First-principles data

formula, space group, method, lowest zone-center optical phonon frequency (negative if imaginary) [cm-1]
Ag5Se6Sn, C2/m, PBEsol, 55.49
NiIn6Bi2, P-62m, PET-OMat-S (machine-learned potential), 27.41
As4Ga3In2Sb, I-4m2, PBEsol, 32.17
RuNi2Al3, P4/mmm, PET-OMat-S (machine-learned potential), 128.5
C2InSZr4, P-6m2, PBEsol, 75.18
AgAuLaPd, R3m, PBEsol, 55.32
Al3InN2P2, P3m1, r2SCAN, 55.62
Ni3TiZn2, P4/mmm, PBEsol, 106.0